Calculated properties

V_O defect in the interface region of a-HfO₂ on a-InGaZnO₄, z = 2.4 Å into a-InGaZnO₄ (z = 0 at interface 1), bonding neighbors: 1 Ga, 2 In, 1 Zn by DFT-HSE06 (remark: one site in one model; a metastable level; the glass itself may hold the carrier; includes a wider rearrangement of the stack; this method missed its lab check; includes rebonding) -> vertical level above valence band of amorphous InGaZnO4 (charge +1 to 0) 3.32 eV, relaxation energy after the vertical transition (charge +1 to 0) 0.94 eV, vertical level above valence band of amorphous InGaZnO4 (charge 0 to +1) 1.34 eV, relaxation energy after the vertical transition (charge 0 to +1) 1.05 eV, mass-weighted displacement ΔQ between the charge states (+1/0) 19.1 amu^½ Å
near-interface oxygen vacancy in a-SiO₂/a-InGaZnO₄, structural model 2, z = 3.4 Å into a-InGaZnO₄ (z = 0 at interface 2), bonding neighbors: 1 Ga, 1 In, 1 Zn by DFT-HSE06 (remark: one site in one model; a metastable level; the glass itself may hold the carrier; includes a wider rearrangement of the stack; a lower structure may be missing; this method missed its lab check; includes rebonding) -> vertical level above valence band of amorphous InGaZnO4 (charge +1 to +2) 1.14 eV, relaxation energy after the vertical transition (charge +1 to +2) 1.32 eV, mass-weighted displacement ΔQ between the charge states (+2/+1) 6.6 amu^½ Å